Simulation summary

TASK predicts that Cu_Ga defect near the interface between amorphous Al2O3 and the amorphous InGaZnO4 beneath it (5-coordinated site (all O) in amorphous InGaZnO4, 0.5 Å away from interface 2) (remark: one site in one model; one charge is only metastable; the glass itself may hold the carrier) has a thermodynamic charge-state transition energy (-1/-2) measured from the valence band top of amorphous InGaZnO4 of 2.56 eV.
HSE06 gives W_Ga defect near the interface between amorphous HfO2 and the amorphous InGaZnO4 beneath it (within non-crystalline InGaZnO4, 2.8 Å from interface no. 1) (remark: one site in one model; one charge is only metastable; the glass itself may hold the carrier; includes a wider rearrangement of the stack) a thermodynamic charge-state transition energy (+3/+1) measured from the valence band top of amorphous InGaZnO4 of 3.08 eV.
HISS predicts that V_O + H near the interface of a-SiO2 on a-InGaZnO4 (within non-crystalline SiO2, 5.6 Å from interface no. 2) (remark: one site in one model; the passivant doesn't stay bonded at the defect; the same calculation in HSE06 missed its lab check) has a thermodynamic charge-state transition energy (+3/+1) measured from the valence band top of amorphous InGaZnO4 of 2.47 eV.